{"compound": "Si(110), with one H on each top Si atom", "system": "etch step (*Si)(*SiH)2SiF + HF(g) + NH3(g) → (*Si)(*SiH)SiF2 + *SiH2 + NH3(g) (HF breaking the Si-Si chain bond, with NH3 as the proton's relay), 1.25 nm² cell", "method": "HSE06-D3(BJ)//r2SCAN+rVV10", "remark": "r2SCAN+rVV10 missed its lab check on barriers", "activation barrier (from the adsorbed state) [eV]": 1.50, "transition-state energy (relative to the separated reactants) [eV]": 0.56, "reverse barrier (from the adsorbed products) [eV]": 1.07}
{"compound": "wurtzite ZnO(0001) with a bridging hydroxyl coverage of 5.6 OH/nm²", "system": "reaction O-ZnEt* + N2O → O-Zn(OEt)* + N2 (oxidant's insertion; following O-H* + ZnEt2 → O-ZnEt* + C2H6; the grafted Zn is bonded to one O and one OH of the surface), surface supercell of 1.08 nm²", "method": "rev-vdW-DF2//r2SCAN+rVV10", "remark": "not checked against measurements; a structure isn't fully relaxed; the polar slab has an unscreened field", "activation barrier (from the adsorbed state) [eV]": 1.47, "transition-state energy (relative to the separated reactants) [eV]": 1.25, "reverse barrier (from the adsorbed products) [eV]": 3.88, "overall barrier (largest rise from any state to a later one, desorption included) [eV]": 1.47}
{"compound": "amorphous SiO2 film surface with an areal OH density of 4.1/nm²", "system": "reaction O-H* + SiMe2(nBu)(NMe2) → O-SiMe2(nBu)* + HNMe2 (SiMe2(nBu)(NMe2) = butyl(dimethylamino)dimethylsilane), supercell area of 1.45 nm²", "method": "HSE06-D3(BJ)//r2SCAN+rVV10", "remark": "r2SCAN+rVV10 missed its lab check on barriers; one patch of a glass that a learned potential made; the slab has a lower form", "activation barrier (from the adsorbed state) [eV]": 0.63, "transition-state energy (relative to the separated reactants) [eV]": -0.65}
{"compound": "β-Si3N4(0001) with NH2 and NH coverages of 6.0 and 6.0 nm⁻²", "system": "etch step (*N)2(*NH)Ge(NH2) + HF(g) → (*N)2(*NH)GeF + NH3(g) (HF replacing NH2; Ge in place of the reacting Si atom), in-plane cell area of 1.50 nm²", "method": "rev-vdW-DF2//r2SCAN+rVV10", "remark": "r2SCAN+rVV10 missed its lab check on barriers; a higher saddle may lie on the way; the saddle covers only a later part of the step", "activation barrier (from the adsorbed state) [eV]": 0.95, "transition-state energy (relative to the separated reactants) [eV]": 0.19}
{"compound": "bare TiN(100) surface", "system": "reaction [C2H2N3]* + MoCl5 → Cl* + [C2H2N3]MoCl4* at a full inhibitor layer of 1,2,4-triazole (bound by triazole → C2H2N3* + ½ H2; 5.6 per nm²), supercell area of 1.78 nm²", "method": "optB88-vdW//r2SCAN+rVV10", "remark": "not checked against measurements; from a constrained structure, not a true saddle; its electronic state is in doubt", "activation barrier (from the adsorbed state) [eV]": 4.98}
{"compound": "clean (110) facet of Mo", "system": "reaction Hf(NEtMe)4 → C12H31HfN4* + H* (by C-H scission; Hf(NEtMe)4 = tetrakis(ethylmethylamido)hafnium), supercell area of 1.12 nm²", "method": "rev-vdW-DF2//r2SCAN+rVV10", "remark": "r2SCAN+rVV10 missed its lab check on barriers; crowded by its periodic images", "activation barrier (from the adsorbed state) [eV]": 0.45, "transition-state energy (relative to the separated reactants) [eV]": -2.73}
{"compound": "AlN (10-10) surface, otherwise clean", "system": "reaction H* + H* → H2(g) (recombinative desorption) at two bonded surface atoms (Al-H and N-H), surface supercell of 1.23 nm²", "method": "RPBE//r2SCAN+rVV10", "remark": "r2SCAN+rVV10 missed its lab check on barriers", "activation barrier [eV]": 1.82, "reverse barrier (from the adsorbed products) [eV]": 0.46}
{"compound": "4H-SiC(0001), with one H on each top Si atom", "system": "reaction Si-H* + RuO4 → Si-(RuO4·H)*, 0.98 nm² cell", "method": "optB88-vdW//r2SCAN+rVV10", "remark": "r2SCAN+rVV10 missed its lab check on barriers; on the hexagonally stacked one of this polytype's two terraces", "activation barrier (from the adsorbed state) [eV]": 0.49, "transition-state energy (relative to the separated reactants) [eV]": 0.16}
{"compound": "amorphous Al2O3 with 7.2 OH per nm²", "system": "reaction Hf(NEtMe)4 → Hf(NEtMe)3* + NEtMe* (Hf(NEtMe)4 = tetrakis(ethylmethylamido)hafnium), 2.22 nm² cell", "method": "optB88-vdW//r2SCAN+rVV10", "remark": "r2SCAN+rVV10 missed its lab check on barriers; includes a surface proton's move; one patch of a glass that a learned potential made; the slab has a lower form", "activation barrier (from the adsorbed state) [eV]": 0.84}
{"compound": "otherwise H-covered Si(001) with a (2×1) reconstruction", "system": "reaction GeH3* → GeH* + H2(g) (elimination from an adsorbed fragment; the group's H leaves with one of its own H atoms) at the two atoms of one dimer (Ge-GeH3 and Ge-H), surface supercell of 2.36 nm²", "method": "RPBE//r2SCAN+rVV10", "remark": "not checked against measurements; a lower path may exist", "activation barrier [eV]": 1.81, "reverse barrier (from the adsorbed products) [eV]": 0.60}
{"compound": "otherwise clean GaAs(110)", "system": "reaction CH3* + H* → CH4(g) (recombinative desorption) at two bonded surface atoms (Ga-CH3 and As-H), 1.35 nm² cell", "method": "ωB97M-V//r2SCAN+rVV10", "remark": "r2SCAN+rVV10 missed its lab check on barriers; a higher saddle may lie on the way", "activation barrier [eV]": 1.81, "reverse barrier (from the adsorbed products) [eV]": 2.12}
{"compound": "hydroxylated anatase TiO2(001), with 4.7 terminal OH per nm²", "system": "reaction OH* + CF3COOH → O2CCF3* + H2O (surface group's replacement), 1.28 nm² cell", "method": "r2SCAN+rVV10", "remark": "not checked against measurements; a higher saddle may lie on the way; the saddle covers only a later part of the step", "activation barrier (from the adsorbed state) [eV]": 0.11, "transition-state energy (relative to the separated reactants) [eV]": -0.85, "reverse barrier (from the adsorbed products) [eV]": 0.03, "overall barrier (largest rise from any state to a later one, desorption included) [eV]": 0.89}
{"compound": "bare monoclinic HfO2(001)", "system": "etch step CF3I(g) → CF3 (on 1 O) + I (on 2 Hf) (CF3I breaking its C-I bond), 1.06 nm² cell", "method": "RPBE//r2SCAN+rVV10", "remark": "not checked against measurements; the surface is metastable, as it has a lower form", "activation barrier (from the adsorbed state) [eV]": 1.90, "transition-state energy (relative to the separated reactants) [eV]": 2.08, "reverse barrier [eV]": 3.51, "overall barrier (largest rise from any state to a later one) [eV]": 2.08}
{"compound": "Cl-covered Ge(110)", "system": "reaction P(SiH3)3(g) + Cl* → P(SiH3)2* + SiH3Cl(g) (exchange with a surface group; the two bonds swap partners) at a surface Ge atom, 1.36 nm² cell", "method": "HSE06-D3(BJ)//r2SCAN+rVV10", "remark": "not checked against measurements; includes the strain of a crowded layer", "activation barrier (from the adsorbed state) [eV]": 2.25, "transition-state energy (relative to the separated reactants) [eV]": 1.78, "reverse barrier (from the adsorbed products) [eV]": 0.18}
{"compound": "clean Si(001)-(2×1) with one subsurface As atom just below the reaction site", "system": "reaction Si2H6(g) → Si2H5* + H* (dissociative adsorption) at the two atoms of one dimer (bare Si and bare Si), surface supercell of 2.36 nm²", "method": "r2SCAN+rVV10", "remark": "this method missed its lab check on barriers; a lower path may exist", "activation barrier (from the adsorbed state) [eV]": 0.48, "transition-state energy (relative to the separated reactants) [eV]": -0.10, "reverse barrier [eV]": 2.26, "overall barrier (largest rise from any state to a later one) [eV]": 0.48}
{"compound": "clean (110) facet of W", "system": "reaction C3H9Si* + H2O → C3H10Si + OH* at a full inhibitor layer of chlorotrimethylsilane (bound by SiMe3Cl → SiC3H9* + Cl*; 2.0 per nm²), supercell area of 1.48 nm²", "method": "rev-vdW-DF2//r2SCAN+rVV10", "remark": "r2SCAN+rVV10 missed its lab check on layers' densities and losses; includes a rearrangement of the surface; the products lie above the transition state", "activation barrier (from the adsorbed state) [eV]": 0.37}